Relaxed structures from a DFT study of S on As's site at the As core of the 90° Shockley partial in AlAs (F-43m)

They can include metastable forms and reference structures, such as a clean host or a free molecule. Learned potentials proposed many of the starting structures, and made any amorphous part.

The defect in the dipole's cell (Al288As287S, charge -3), relaxed in r2SCAN:
576
Lattice="19.6482 -19.728 0.0167 22.0094 19.728 -0.0284 0 0 16.0645" pbc="T T T"
As 20.448 -16.855 0.039
Al 22.742 -16.027 0.034
As 22.639 -13.566 0.02
As 15.702 -13.54 0.025
Al 18.021 -12.726 0.024
Al 24.926 -12.706 0.007
As 10.993 -10.27 0.025
As 17.983 -10.26 0.018
As 24.89 -10.261 0.004
Al 13.325 -9.427 0.009
Al 20.303 -9.444 0.013
As 20.332 -6.982 0.011
Al 22.654 -6.157 0.005
Al 29.504 -6.231 0.002
Al 8.606 -6.134 0.026
Al 15.71 -6.142 0.008
As 29.502 -3.798 0
As 8.513 -3.676 0.032
As 15.842 -3.685 0.004
As 22.78 -3.696 0
As 36.243 -3.722 0.025
Al 3.814 -2.874 0.03
Al 18.203 -2.859 0.01
Al 31.765 -2.944 0.04
As 18.583 -0.417 0.007
As 38.26 -0.409 0.018
Al 20.912 0.426 0.008
Al 35.93 0.427 0.022
As 21.209 2.881 0.003
As 35.523 2.879 0.013
Al 30.726 3.553 0.025
Al 23.555 3.697 0.006
Al 37.833 3.721 0.007
Al 16.692 3.778 0
As 30.687 6.063 0.011
As 16.753 6.222 -0.004
As 23.648 6.163 0.002
Al 19.052 7.024 -0.002
Al 25.989 6.96 0.008
Al 33.009 6.962 0.006
As 26.005 9.432 0.003
As 19.058 9.477 -0.002
Al 14.452 10.249 -0.004
Al 21.365 10.29 -0.001
Al 28.335 10.253 0.005
As 14.418 12.69 0.007
As 21.315 12.748 0
As 28.298 12.725 -0.001
Al 16.695 13.553 0.001
Al 23.626 13.562 0
As 23.512 16.021 0.001
Al 18.866 16.857 0.002
S 31.689 -0.617 0.071
As 3.466 -0.424 0.102
Al 1.136 0.416 0.058
Al 7.935 0.399 0.054
Al 13.973 0.625 0.259
Al 11.652 0.611 1.371
As 12.252 -3.577 1.869
As 10.976 2.937 1.93
Al 19.3 -16.017 2.048
As 19.183 -13.556 2.034
As 26.074 -13.525 2
Al 14.518 -12.728 2.037
Al 21.49 -12.74 2.027
As 14.492 -10.25 2.025
As 21.446 -10.282 2.02
As 28.34 -10.27 1.996
Al 23.752 -9.456 2.017
Al 30.652 -9.488 2.003
Al 9.83 -9.412 2.038
Al 16.823 -9.43 2.028
As 30.629 -7.057 2.006
As 16.855 -6.962 2.029
As 23.765 -7.007 2.013
As 9.837 -6.915 2.031
Al 26.074 -6.202 2.007
Al 32.911 -6.219 2.02
Al 12.185 -6.063 1.963
Al 19.192 -6.148 2.021
As 26.145 -3.765 2.004
As 32.86 -3.777 2.042
As 5.03 -3.683 2.046
As 19.326 -3.686 2.025
Al 21.674 -2.853 2.01
Al 28.433 -2.914 2.02
Al 35.103 -2.876 2.035
Al 14.694 -2.811 1.994
As 28.937 -0.565 2.033
As 22.055 -0.407 2.004
As 34.847 -0.42 2.032
Al 17.54 0.422 2.037
Al 24.447 0.395 1.973
Al 39.345 0.436 2.032
As 31.984 2.737 2.005
As 4.238 2.866 2.022
As 17.773 2.885 2.007
As 24.733 2.857 1.995
Al 27.128 3.62 2.004
Al 20.081 3.717 2.011
Al 34.297 3.664 2.021
Al 6.498 3.755 1.978
Al 13.241 3.804 1.974
As 27.167 6.109 2.002
As 34.206 6.145 2.012
As 13.301 6.239 2.001
As 20.18 6.18 2.007
Al 29.516 6.918 2.02
Al 8.722 7.02 1.962
Al 15.605 7.014 2.005
Al 22.498 6.997 2.009
As 29.524 9.418 2.01
As 15.605 9.457 2.005
As 22.52 9.462 2.009
Al 17.899 10.286 2.007
Al 24.844 10.277 2.01
As 17.849 12.738 2.01
As 24.806 12.745 2.012
Al 20.143 13.564 2.009
Al 27.13 13.577 2.012
As 20.026 16.02 2.012
Al 22.316 16.849 2.008
As 22.016 19.306 2.021
As 16.994 -16.835 2.05
Al 7.353 -2.8 2.075
As 15.266 -0.416 2.068
Al 32.462 0.276 2.057
Al 4.656 0.419 2.087
As 7.035 -0.349 2.198
As 11.794 -0.389 3.684
Al 11.195 -2.761 3.938
Al 22.75 -16.029 4.05
As 22.637 -13.57 4.036
As 15.702 -13.548 4.045
Al 18.02 -12.731 4.042
Al 24.934 -12.742 4.024
As 10.994 -10.279 4.041
As 17.984 -10.268 4.033
As 24.887 -10.291 4.021
Al 27.191 -9.483 4.01
Al 13.315 -9.401 4.026
Al 20.302 -9.45 4.029
As 20.333 -6.99 4.025
As 27.181 -7.049 4.014
As 13.331 -6.909 4.004
Al 29.489 -6.274 4.019
Al 22.65 -6.159 4.02
Al 15.689 -6.118 4.035
Al 8.68 -6.02 4.043
As 29.485 -3.867 4.008
As 22.772 -3.703 4.019
As 36.244 -3.718 4.041
As 15.792 -3.65 4.043
Al 3.787 -2.882 4.046
Al 25.1 -2.878 4.014
Al 18.176 -2.844 4.026
As 3.448 -0.427 4.046
As 25.48 -0.439 4.024
As 38.254 -0.406 4.044
Al 27.88 0.306 4
Al 1.121 0.416 4.05
Al 14.09 0.398 4.043
Al 20.918 0.424 4.023
Al 35.918 0.426 4.05
As 28.285 2.779 4.017
As 14.331 2.872 3.967
As 21.222 2.88 4.01
As 35.509 2.88 4.04
As 7.574 3.01 4.011
Al 30.717 3.501 4.023
Al 16.628 3.704 4.006
Al 23.569 3.693 4
Al 37.821 3.714 4.033
Al 9.874 3.787 3.96
As 30.688 6.03 4.016
As 9.866 6.231 3.962
As 16.723 6.166 4.011
As 23.662 6.165 4.007
Al 12.162 7.028 4.002
Al 19.027 6.995 4.014
Al 26.003 6.971 4.003
Al 33.004 6.951 4.02
As 12.15 9.461 4.001
As 19.043 9.455 4.016
As 26.029 9.452 4.01
Al 14.451 10.263 4.008
Al 21.351 10.278 4.016
Al 28.363 10.29 4.013
As 14.415 12.701 4.008
As 21.302 12.738 4.02
As 28.36 12.785 4.013
Al 16.693 13.559 4.018
Al 23.612 13.555 4.017
As 23.49 16.014 4.021
Al 18.865 16.861 4.023
As 20.452 -16.854 4.057
As 8.711 -3.501 4.052
Al 31.728 -2.956 4.055
As 31.452 -0.553 4.066
As 18.569 -0.401 4.08
Al 8.054 0.61 4.289
Al 10.374 0.604 5.396
As 10.991 2.938 5.945
As 26.068 -13.532 6.046
Al 14.515 -12.726 6.049
Al 21.486 -12.745 6.046
As 14.49 -10.251 6.031
As 21.442 -10.285 6.039
As 28.336 -10.285 6.016
Al 23.748 -9.457 6.026
Al 30.645 -9.497 6.027
Al 9.828 -9.419 6.046
Al 16.821 -9.439 6.039
As 30.624 -7.073 6.028
As 16.856 -6.976 6.03
As 23.762 -7.005 6.028
As 9.836 -6.921 6.047
Al 32.914 -6.252 6.039
Al 19.19 -6.158 6.031
Al 26.074 -6.202 6.022
Al 12.181 -6.065 6.032
As 26.148 -3.758 6.027
As 32.863 -3.831 6.034
As 5.007 -3.715 6.041
As 19.317 -3.7 6.025
As 12.241 -3.575 6.032
Al 28.464 -2.974 6.027
Al 21.657 -2.865 6.022
Al 7.318 -2.818 6.043
As 22.012 -0.418 6.025
Al 24.343 0.417 6
Al 32.527 0.379 6
As 4.226 2.868 6.047
As 17.75 2.878 6.019
As 24.706 2.87 6.012
Al 6.496 3.749 6.044
Al 13.276 3.737 5.984
Al 20.072 3.701 6.013
Al 27.09 3.653 5.997
As 27.153 6.132 6.014
As 13.297 6.189 5.997
As 20.176 6.167 6.018
As 34.206 6.156 6.033
Al 29.509 6.917 6.013
Al 8.721 7.004 5.982
Al 15.593 7.005 6.016
Al 22.497 6.984 6.014
As 22.517 9.449 6.019
As 29.522 9.417 6.018
As 15.595 9.456 6.019
Al 17.893 10.285 6.023
Al 24.841 10.262 6.017
As 17.842 12.739 6.029
As 24.797 12.727 6.02
Al 20.137 13.568 6.029
Al 27.119 13.554 6.016
As 20.021 16.025 6.037
Al 22.314 16.854 6.034
As 22.031 19.315 6.049
As 16.98 -16.844 6.077
Al 19.289 -16.026 6.067
As 19.177 -13.563 6.054
Al 35.086 -2.894 6.051
Al 14.654 -2.789 6.07
As 28.892 -0.577 6.052
As 6.757 -0.417 6.118
As 34.859 -0.437 6.061
Al 4.484 0.405 6.088
Al 17.374 0.429 6.074
Al 39.326 0.424 6.075
As 31.974 2.806 6.056
Al 34.293 3.68 6.054
As 14.987 -0.342 6.19
As 10.227 -0.408 7.694
Al 10.832 -2.79 7.948
As 31.502 -0.624 7.911
Al 24.921 -12.715 8.041
As 24.879 -10.273 8.037
Al 20.294 -9.453 8.047
Al 27.188 -9.486 8.024
Al 13.316 -9.437 8.043
As 27.176 -7.052 8.029
As 13.356 -6.959 8.019
As 20.321 -6.991 8.045
Al 29.485 -6.295 8.04
Al 22.64 -6.165 8.037
Al 15.704 -6.148 8.041
As 29.49 -3.884 8.035
As 15.835 -3.69 8.035
As 22.752 -3.706 8.038
Al 31.745 -3.023 8.037
Al 18.194 -2.864 8.038
Al 25.076 -2.874 8.023
As 18.567 -0.42 8.03
As 25.398 -0.426 8.018
Al 20.89 0.427 8.018
Al 27.762 0.353 7.969
As 28.225 2.807 8.013
As 7.639 2.873 8.024
As 21.206 2.88 8.027
As 14.413 3.022 8.019
Al 30.645 3.549 8.04
Al 23.551 3.698 8.018
Al 9.892 3.767 7.959
Al 16.695 3.777 8.03
As 30.661 6.059 8.032
As 9.861 6.209 7.985
As 16.754 6.222 8.028
As 23.647 6.163 8.026
Al 32.99 6.943 8.04
Al 12.166 6.992 8.006
Al 19.054 7.021 8.028
Al 25.988 6.962 8.024
As 12.154 9.427 8.008
As 26.005 9.433 8.029
As 19.057 9.475 8.03
Al 28.338 10.244 8.031
Al 14.447 10.257 8.032
Al 21.365 10.287 8.029
As 14.404 12.699 8.045
As 21.313 12.744 8.033
As 28.3 12.719 8.029
Al 16.681 13.559 8.038
Al 23.625 13.558 8.032
As 23.511 16.017 8.035
Al 18.841 16.86 8.044
As 20.448 -16.859 8.076
Al 22.74 -16.032 8.068
As 15.683 -13.561 8.063
As 22.634 -13.571 8.054
Al 18.004 -12.739 8.061
As 10.985 -10.284 8.06
As 17.972 -10.272 8.052
Al 8.606 -6.136 8.057
As 8.514 -3.677 8.063
As 36.22 -3.721 8.07
Al 3.813 -2.877 8.063
As 3.464 -0.427 8.137
As 38.187 -0.414 8.074
Al 1.132 0.411 8.098
Al 7.937 0.397 8.085
As 35.479 2.835 8.064
Al 37.791 3.696 8.057
Al 35.796 0.357 8.17
Al 13.978 0.624 8.288
Al 11.656 0.609 9.402
As 12.25 -3.58 9.902
As 26.073 -13.532 10.031
As 28.337 -10.285 10.028
Al 23.749 -9.455 10.049
Al 30.655 -9.523 10.034
As 30.635 -7.103 10.032
As 23.765 -7.002 10.045
Al 26.076 -6.195 10.034
Al 12.183 -6.066 9.995
As 26.15 -3.742 10.03
Al 21.642 -2.862 10.045
Al 28.459 -2.944 10.018
Al 14.691 -2.813 10.027
As 28.736 -0.493 10
Al 24.297 0.427 10.021
As 10.978 2.935 9.962
As 17.775 2.883 10.038
As 24.691 2.873 10.035
Al 6.5 3.75 10.009
Al 20.084 3.713 10.043
Al 27.076 3.658 10.028
Al 13.244 3.803 10.006
As 27.148 6.134 10.039
As 34.151 6.065 10.046
As 13.302 6.237 10.034
As 20.182 6.177 10.038
Al 8.721 7.008 9.994
Al 15.605 7.015 10.037
Al 22.501 6.994 10.039
As 29.52 9.416 10.044
As 15.602 9.46 10.04
As 22.522 9.459 10.039
Al 17.898 10.285 10.039
Al 24.845 10.273 10.041
As 17.844 12.736 10.041
As 24.808 12.74 10.042
Al 20.139 13.562 10.04
Al 27.132 13.572 10.042
As 20.02 16.015 10.042
Al 22.311 16.845 10.04
As 16.988 -16.849 10.081
Al 19.291 -16.023 10.079
As 19.177 -13.561 10.066
Al 14.473 -12.773 10.069
Al 21.485 -12.742 10.06
As 14.47 -10.284 10.058
As 21.443 -10.283 10.053
Al 16.804 -9.452 10.06
Al 9.827 -9.417 10.07
As 16.84 -6.98 10.062
As 9.835 -6.918 10.063
Al 19.177 -6.16 10.054
Al 32.899 -6.216 10.069
As 32.844 -3.774 10.093
As 5.032 -3.688 10.076
As 19.302 -3.697 10.059
Al 7.355 -2.802 10.107
Al 35.082 -2.819 10.072
As 15.267 -0.418 10.102
As 21.956 -0.409 10.05
As 34.525 -0.448 10.09
Al 31.111 0.301 10.134
Al 4.66 0.416 10.117
Al 17.541 0.42 10.07
Al 39.32 0.417 10.064
As 31.786 2.713 10.079
As 4.24 2.862 10.053
Al 34.208 3.55 10.06
Al 29.504 6.916 10.05
As 22.002 19.301 10.054
As 7.039 -0.351 10.23
As 11.797 -0.389 11.717
Al 27.185 -9.499 12.038
As 27.168 -7.066 12.04
As 13.327 -6.916 12.036
Al 29.485 -6.343 12.031
As 29.465 -3.938 12.003
As 22.755 -3.706 12.048
Al 25.076 -2.884 12.035
Al 11.196 -2.761 11.971
As 25.36 -0.43 12.039
Al 27.68 0.375 11.97
Al 35.83 0.37 11.967
As 14.332 2.871 12.001
As 7.576 3.008 12.043
Al 16.63 3.702 12.039
Al 37.799 3.698 12.049
Al 9.875 3.784 11.993
As 9.867 6.227 11.996
As 16.724 6.163 12.042
As 23.657 6.172 12.048
Al 12.164 7.022 12.038
Al 19.029 6.992 12.046
As 12.152 9.454 12.041
As 19.044 9.453 12.046
As 26.027 9.456 12.049
Al 14.45 10.265 12.046
Al 21.353 10.274 12.047
Al 28.362 10.29 12.049
As 21.304 12.734 12.048
As 28.36 12.785 12.046
Al 16.691 13.56 12.049
Al 23.614 13.551 12.048
As 23.493 16.01 12.048
Al 18.857 16.862 12.048
As 20.456 -16.857 12.082
Al 22.752 -16.03 12.079
As 15.688 -13.563 12.071
As 22.636 -13.573 12.066
Al 18.008 -12.74 12.07
Al 24.933 -12.747 12.055
As 10.988 -10.288 12.072
As 17.976 -10.276 12.064
As 24.881 -10.298 12.052
Al 20.296 -9.455 12.06
Al 13.309 -9.41 12.057
As 20.326 -6.995 12.057
Al 22.643 -6.163 12.051
Al 15.684 -6.123 12.068
Al 8.68 -6.02 12.075
As 15.785 -3.654 12.078
As 36.237 -3.721 12.061
As 8.711 -3.501 12.084
Al 31.687 -3.043 12.128
Al 3.789 -2.884 12.074
Al 18.166 -2.847 12.066
As 3.453 -0.43 12.074
As 18.55 -0.403 12.128
As 38.208 -0.412 12.068
Al 1.128 0.413 12.069
Al 14.093 0.397 12.078
Al 20.889 0.429 12.089
As 28.217 2.808 12.055
As 35.488 2.841 12.056
As 21.214 2.883 12.054
Al 30.647 3.542 12.092
Al 23.556 3.704 12.051
As 30.662 6.052 12.077
Al 32.993 6.938 12.051
Al 25.998 6.977 12.051
As 14.411 12.706 12.052
Al 8.056 0.609 12.321
As 31.195 -0.635 12.514
Al 10.375 0.604 13.429
As 28.938 -0.624 13.795
As 28.339 -10.28 14.047
Al 26.076 -6.209 14.05
As 26.142 -3.761 14.04
Al 28.463 -3.035 14.001
As 10.991 2.937 13.98
Al 13.276 3.737 14.019
As 13.297 6.189 14.034
Al 8.722 7.007 14.014
Al 15.595 7.001 14.047
As 15.599 9.45 14.05
Al 27.119 13.556 14.049
As 16.989 -16.842 14.087
Al 19.296 -16.023 14.088
As 19.179 -13.56 14.08
As 26.07 -13.53 14.077
Al 14.516 -12.73 14.077
Al 21.488 -12.743 14.075
As 14.489 -10.254 14.062
As 21.444 -10.283 14.069
Al 23.75 -9.457 14.058
Al 30.648 -9.492 14.064
Al 9.829 -9.417 14.078
Al 16.821 -9.44 14.07
As 30.627 -7.063 14.065
As 16.857 -6.976 14.062
As 23.763 -7.005 14.057
As 9.835 -6.919 14.079
Al 19.191 -6.157 14.065
Al 32.917 -6.243 14.086
Al 12.181 -6.064 14.063
As 32.869 -3.804 14.109
As 5.007 -3.714 14.073
As 19.32 -3.698 14.06
As 12.24 -3.574 14.066
Al 21.661 -2.863 14.062
Al 35.107 -2.894 14.075
Al 7.318 -2.818 14.076
Al 14.652 -2.789 14.106
As 6.758 -0.416 14.15
As 22.022 -0.416 14.077
As 34.866 -0.434 14.067
Al 4.485 0.406 14.117
Al 17.369 0.43 14.122
Al 24.355 0.422 14.077
Al 39.345 0.429 14.062
As 31.982 2.771 14.1
As 4.227 2.869 14.078
As 17.748 2.878 14.056
As 24.702 2.874 14.063
Al 20.069 3.703 14.057
Al 27.083 3.654 14.069
Al 34.305 3.673 14.068
Al 6.497 3.75 14.076
As 27.152 6.133 14.064
As 34.204 6.149 14.06
As 20.174 6.169 14.055
Al 29.504 6.931 14.074
Al 22.495 6.987 14.056
As 29.519 9.427 14.061
As 22.517 9.452 14.055
Al 17.896 10.282 14.054
Al 24.84 10.264 14.056
As 17.848 12.736 14.056
As 24.798 12.729 14.054
Al 20.143 13.566 14.056
As 20.028 16.023 14.056
Al 22.32 16.854 14.059
As 22.044 19.315 14.066
As 14.983 -0.342 14.229
Al 32.554 0.345 14.253
As 10.225 -0.407 15.727
As 13.361 -6.951 16.05
Al 10.831 -2.789 15.981
As 25.591 -0.435 15.999
As 28.311 2.793 16.041
Al 9.891 3.771 15.992
As 9.861 6.214 16.019
Al 12.164 7 16.042
As 12.152 9.438 16.048
Al 27.2 -9.464 16.055
As 27.198 -7.024 16.06
Al 25.115 -2.87 16.059
Al 28.041 0.321 16.054
As 7.637 2.876 16.057
As 14.411 3.022 16.053
